Calculated properties

When 25.8Al2O3·48.5SnO2·15.2In2O3·10.6Ga2O3 glass is calculated with r²SCAN+rVV10 (remark: a learned potential made the glass), the harmonic cV at 100 K is 0.173 J/g·K, the harmonic cV at 150 K is 0.267 J/g·K, the harmonic cV at 200 K is 0.345 J/g·K, the harmonic cV at 250 K is 0.405 J/g·K, the harmonic cV at room temperature is 0.451 J/g·K and the harmonic cV at 400 K is 0.511 J/g·K.
When a-Fe81P19 (at.%) is calculated with r2SCAN (remark: a learned potential made the glass), the harmonic cV at 100 K is 0.250 J/g·K, the harmonic cV at 150 K is 0.344 J/g·K, the harmonic cV at 200 K is 0.396 J/g·K, the harmonic cV at 250 K is 0.425 J/g·K, the harmonic cV at room temperature is 0.442 J/g·K and the harmonic cV at 400 K is 0.461 J/g·K.
We ran r²SCAN+rVV10 on non-crystalline (HfO2)0.644(Al2O3)0.13(MgO)0.226 (remark: a learned potential made the glass) and found that its harmonic cV at 500 K is 0.420 J/g·K and its harmonic cV at 600 K is 0.436 J/g·K.
When a-Ta62Cu38 (at.%) is calculated with r2SCAN (remark: a learned potential made the glass; some cells are partly ordered), the harmonic cV at 100 K is 0.130 J/g·K, the harmonic cV at 150 K is 0.155 J/g·K, the harmonic cV at 200 K is 0.166 J/g·K, the harmonic cV at 250 K is 0.172 J/g·K, the harmonic cV at room temperature is 0.175 J/g·K and the harmonic cV at 400 K is 0.178 J/g·K.
When non-crystalline Ge29As22Se27S22 (at.%) is calculated with r²SCAN+rVV10 (remark: a learned potential made the glass), the harmonic cV at 500 K is 0.368 J/g·K and the harmonic cV at 600 K is 0.371 J/g·K.
When non-crystalline As31Se69 (at.%) is calculated with r²SCAN+rVV10 (remark: a learned potential made the glass), the harmonic cV at 500 K is 0.315 J/g·K and the harmonic cV at 600 K is 0.317 J/g·K.
When non-crystalline Si65N25H10 (ρ = 2.243 g/cm³) is calculated with r²SCAN+rVV10 (remark: a learned potential made the glass), the harmonic cV at 100 K is 0.257 J/g·K, the harmonic cV at 150 K is 0.427 J/g·K, the harmonic cV at 200 K is 0.565 J/g·K, the harmonic cV at 250 K is 0.673 J/g·K, the harmonic cV at room temperature is 0.756 J/g·K and the harmonic cV at 400 K is 0.870 J/g·K.
We ran r²SCAN+rVV10 on non-crystalline (SiO2)0.525(HfO2)0.358(Y2O3)0.117 (remark: a learned potential made the glass) and found that its harmonic cV at 500 K is 0.510 J/g·K and its harmonic cV at 600 K is 0.534 J/g·K.
When non-crystalline (SiO2)0.763(MgO)0.206(P2O5)0.031 is calculated with r²SCAN+rVV10 (remark: a learned potential made the glass; the cells have voids), the harmonic cV at 500 K is 0.986 J/g·K and the harmonic cV at 600 K is 1.05 J/g·K.
When a-Fe55Co18B8P19 (at.%) is calculated with r2SCAN (remark: a learned potential made the glass), the harmonic cV at 500 K is 0.492 J/g·K and the harmonic cV at 600 K is 0.500 J/g·K.
We ran r²SCAN+rVV10 on non-crystalline As47Te53 (at.%) (remark: a learned potential made the glass) and found that its harmonic cV at 500 K is 0.239 J/g·K and its harmonic cV at 600 K is 0.240 J/g·K.
When non-crystalline Si0.7Al0.16Zr0.14ON0.61 is calculated with r²SCAN+rVV10 (remark: a learned potential made the glass), the harmonic cV at 100 K is 0.202 J/g·K, the harmonic cV at 150 K is 0.339 J/g·K, the harmonic cV at 200 K is 0.459 J/g·K, the harmonic cV at 250 K is 0.560 J/g·K, the harmonic cV at room temperature is 0.643 J/g·K and the harmonic cV at 400 K is 0.767 J/g·K.
When non-crystalline TiO2–ZrO2 (84 mol% TiO2, 16 mol% ZrO2) is calculated with r²SCAN+rVV10 (remark: a learned potential made the glass), the harmonic cV at 100 K is 0.221 J/g·K, the harmonic cV at 150 K is 0.365 J/g·K, the harmonic cV at 200 K is 0.480 J/g·K, the harmonic cV at 250 K is 0.566 J/g·K, the harmonic cV at room temperature is 0.629 J/g·K and the harmonic cV at 400 K is 0.711 J/g·K.
When a-Zr54Cu28Al18 (at.%) is calculated with r2SCAN (remark: a learned potential made the glass), the harmonic cV at 100 K is 0.225 J/g·K, the harmonic cV at 150 K is 0.279 J/g·K, the harmonic cV at 200 K is 0.305 J/g·K, the harmonic cV at 250 K is 0.319 J/g·K, the harmonic cV at room temperature is 0.327 J/g·K and the harmonic cV at 400 K is 0.335 J/g·K.
When non-crystalline (Ta2O5)0.408(SiO2)0.268(TiO2)0.225(HfO2)0.099 is calculated with r²SCAN+rVV10 (remark: a learned potential made the glass), the harmonic cV at 100 K is 0.145 J/g·K, the harmonic cV at 150 K is 0.216 J/g·K, the harmonic cV at 200 K is 0.272 J/g·K, the harmonic cV at 250 K is 0.315 J/g·K, the harmonic cV at room temperature is 0.349 J/g·K and the harmonic cV at 400 K is 0.394 J/g·K.
We ran r²SCAN+rVV10 on amorphous Si66N34 at 2.551 g/cm³ (remark: a learned potential made the glass) and found that its harmonic cV at 100 K is 0.226 J/g·K, its harmonic cV at 150 K is 0.389 J/g·K, its harmonic cV at 200 K is 0.525 J/g·K, its harmonic cV at 250 K is 0.632 J/g·K, its harmonic cV at room temperature is 0.715 J/g·K and its harmonic cV at 400 K is 0.830 J/g·K.
We ran r2SCAN on a-Fe72Cu5B23 (at.%) (remark: a learned potential made the glass) and found that its harmonic cV at 100 K is 0.230 J/g·K, its harmonic cV at 150 K is 0.333 J/g·K, its harmonic cV at 200 K is 0.396 J/g·K, its harmonic cV at 250 K is 0.436 J/g·K, its harmonic cV at room temperature is 0.463 J/g·K and its harmonic cV at 400 K is 0.494 J/g·K.
We ran r²SCAN+rVV10 on non-crystalline (TiO2)0.6(PbO)0.4 (remark: a learned potential made the glass) and found that its harmonic cV at 100 K is 0.174 J/g·K, its harmonic cV at 150 K is 0.245 J/g·K, its harmonic cV at 200 K is 0.299 J/g·K, its harmonic cV at 250 K is 0.339 J/g·K, its harmonic cV at room temperature is 0.368 J/g·K and its harmonic cV at 400 K is 0.405 J/g·K.
When non-crystalline Si7Sb18Te70Se5 (at.%) is calculated with r²SCAN+rVV10 (remark: a learned potential made the glass), the harmonic cV at 100 K is 0.172 J/g·K, the harmonic cV at 150 K is 0.190 J/g·K, the harmonic cV at 200 K is 0.199 J/g·K, the harmonic cV at 250 K is 0.203 J/g·K, the harmonic cV at room temperature is 0.206 J/g·K and the harmonic cV at 400 K is 0.209 J/g·K.
When a-Ni82Si6B6P6 (at.%) is calculated with r2SCAN (remark: a learned potential made the glass), the harmonic cV at 100 K is 0.237 J/g·K, the harmonic cV at 150 K is 0.326 J/g·K, the harmonic cV at 200 K is 0.377 J/g·K, the harmonic cV at 250 K is 0.407 J/g·K, the harmonic cV at room temperature is 0.425 J/g·K and the harmonic cV at 400 K is 0.446 J/g·K.
When non-crystalline Ge46Si17Te10Se27 (at.%) is calculated with r²SCAN+rVV10 (remark: a learned potential made the glass), the harmonic cV at 500 K is 0.335 J/g·K and the harmonic cV at 600 K is 0.338 J/g·K.
When non-crystalline (Y2O3)0.235(ZnO)0.444(SiO2)0.321 is calculated with r²SCAN+rVV10 (remark: a learned potential made the glass), the harmonic cV at 500 K is 0.608 J/g·K and the harmonic cV at 600 K is 0.631 J/g·K.
When non-crystalline O60Sc40 is calculated with r²SCAN+rVV10 (remark: a learned potential made the glass), the harmonic cV at 100 K is 0.232 J/g·K, the harmonic cV at 150 K is 0.397 J/g·K, the harmonic cV at 200 K is 0.527 J/g·K, the harmonic cV at 250 K is 0.620 J/g·K, the harmonic cV at room temperature is 0.686 J/g·K and the harmonic cV at 400 K is 0.767 J/g·K.
When non-crystalline Si0.72Ca0.28O1.01N0.47 is calculated with r²SCAN+rVV10 (remark: a learned potential made the glass), the harmonic cV at 500 K is 0.922 J/g·K and the harmonic cV at 600 K is 0.977 J/g·K.